Computed values

Task: estimate the vdW-DF3-opt2 result for a (110)-oriented Ti$_2$FePtSb$_2$ surface (space group I$\bar{4}$2d, tetragonal) (slab thickness = 6.4 Å).
Answer: E$_{vac}$ − E$_{CBM}$ 4.49 eV

Q: What does r²SCAN give for a neutral Co-on-Au antisite in Sr2CoAuN (space group P4/mmm) (30-atom cell) (remark: doubtful)?
A: The mean radial displacement of the defect's first coordination shell (positive outward) is -0.006 angstrom and the greatest distance moved by any host atom is 0.071 angstrom.

Task: estimate the PBEsol result for zinc-site copper (4-fold site) in Sr$_3$Pt$_4$Zn$_4$ (space group C2/m, monoclinic) (substituted fraction x = 1/12).
Answer: N(E) within ~0.4 eV of E$_F$ 0.344 states/eV per atom

Task: estimate the r²SCAN result for the (010) surface of MgY2Te4 (space group C2/m) (10.6 Å film).
Answer: ionisation energy 5.37 eV

Task: estimate the r²SCAN result for a neutral calcium-on-strontium antisite in ordered Sr$_{0.75}$Ca$_{0.25}$O (space group Pm$\bar{3}$m, cubic) (pure-element reservoirs, 32-atom supercell).
Answer: energy of formation -0.39 eV

Task: estimate the PBEsol result for KBiSeTe (space group R3m, rhombohedral) (remark: without LO-TO splitting).
Answer: maximum zone-center phonon frequency (no LO-TO splitting) 144 cm-1

Q: What does LDA give for lead-site gold in PbSe$_2$ (lead diselenide) (space group I4/mcm, tetragonal) (substituted fraction x = 1/8) (remark: doubtful: it includes the strain energy of another functional's geometry)?
A: The energy of substitution is 1.70 eV.

Task: estimate the HSE06 result for a thin (010)-oriented layer of Au$_4$AgSn (about 13 Å thick, orientation given in the ordered crystal's axes, with indium in place of the outermost gold).
Answer: work function φ 3.82 eV